Formula  Symmetry  Case  Theory  Result
CoSi2 (cobalt disilicide)  Fm-3m  interstitial Ge diffusion  r2SCAN meta-GGA  m_Ge at the TS 0.0 μ_B; relaxation volume at the saddle point 19.2 Å3; shortest Ge-Co interatomic distance at the saddle point 2.30 Å; shortest Ge-Si interatomic distance at the saddle point 2.67 Å
CuAl2 (copper dialuminide)  I4/mcm  Ge diffusion by exchange with a vacancy, on Al's site, paired with a vacancy of Al  r2SCAN meta-GGA  local magnetic moment on Ge in the most stable configuration 0.0 μ_B; relaxation volume in the lowest-energy state -2.1 Å3; shortest Ge-Cu distance in the lowest-energy state 2.54 Å; shortest Ge-Al distance in the lowest-energy state 2.59 Å